First-principles data

## FrTlI2 [R-3m]
HSE results
calculated band gap: 3.65 eV

## C16H13N3O6S [P-1]
r2SCAN+rVV10 results
volume per atom: 9.8 A^3/atom